When a •N=Si2 center near the interface of Si₄O₅N₂ on Si(001) (4.5 Å deep in a-Si₄O₅N₂, measured from interface 2) is calculated with HSE06 (remark: one site in one model; one charge is only metastable; this method missed its lab check), the optical (vertical) transition level ε_opt(0→-1) above the valence band edge of Si is 0.80 eV, the reorganisation energy released in charge state -1 after vertical charge transition from 0 is 1.15 eV and the ΔQ (0/-1) is 1.5 amu^½ Å.

We ran HSE06 on interstitial H near the interface of SiO2 on Si(001) under 1.5% biaxial compression (8.3 Å into the Si from interface 1, bonded to 2 Si at charge +1, bonded to 1 Si at charge -1) (remark: one site in one model; a metastable level; this method missed its lab check) and found that its optical (vertical) transition level ε_opt(0→+1) above the valence band edge of Si is 0.71 eV, its reorganisation energy released in charge state +1 after vertical charge transition from 0 is 0.07 eV and its ΔQ (+1/0) is 1.3 amu^½ Å.

We ran HSE06 on interstitial H near the interface of HfO2 on Si(001) (7.9 Å into the Si from interface 2, the lower (001) face of Si against HfO2, bonded to 2 Si at charge +1, bonded to 1 Si at charge -1) (remark: one site in one model; a metastable level; this method missed its lab check; includes rebonding) and found that its optical (vertical) transition level ε_opt(-1→0) above the valence band edge of Si is 0.32 eV, its reorganisation energy released in charge state 0 after vertical charge transition from -1 is 0.39 eV and its ΔQ (0/-1) is 5.3 amu^½ Å.